First-principles data

compound, symmetry, case, method, remark, result
WCoMg2O6, R3, "nickel at the magnesium position (site 1 of 2), 1 of 8 replaced", DFT-r2SCAN, -, lattice parameter a 5.116 Å; unit cell dimension c 13.88 Å; average of the 6 shortest interatomic distances from the doping site 2.082 Å; relative change in volume per atom -0.258 %
CuRuMo2(110) slab, P4mm, 6.7 Å slab, SOGGA, -, density of states within about 0.2 eV of the Fermi energy 1.164 states/eV per atom
SrNi2F6, P-31m, "Fe substituting for Ni, 1 in 6", HLE17, -, M_tot per cell 14 μB; highest spin magnetic moment among all atomic sites 3.717 μB
Si2GeSn(100) slab, Ama2, "d_slab = 10.0 Å, hydrogen termination", sX-LDA, -, computed bandgap energy 0.99 eV
MnMoV2, Pmma, -, DFT (LDA), -, density of states within about 0.4 eV of the Fermi energy 0.649 states/eV per atom
Ta3TiMg3N8, R-3m, "neutral antisite tantalum on the magnesium sublattice, vs. pure elements, 30 atoms/cell", vdW-DF2, doubtful: it includes the strain energy of another functional's geometry, formation energy E_f 0.12 eV
RhIr2Cr, I-4m2, -, r²SCAN+rVV10, -, magnetization M 0.45 μ_B/atom
W2Ba3O9, R-3c, "tellurium at the tungsten position, 1 of 4 replaced", AM05, doubtful: it includes the strain energy of another functional's geometry, energy of substitution 4.60 eV
TlHF2, -, "(100) thin film, thickness t ≈ 9 Å (ordered-cell indices), Br substitution at the outermost F sites", DFT-HSE06, -, IP 7.64 eV
PbThI6, P-31c, "tellurium at the iodine position, 1 of 24 replaced", DFT-PBEsol, -, M_tot per cell 1 μB; highest spin magnetic moment among all atomic sites 0.451 μB
Al2HfMg, P4/mmm, -, N12-SX, -, density of states within about 0.4 eV of the Fermi energy 0.251 states/eV per atom
Cu6Pd5Pt, C2/m, "silver at the copper position (next to 6 Pd and 2 Pt), 1 of 18 replaced", DFT-PBEsol, -, energy of substitution 0.55 eV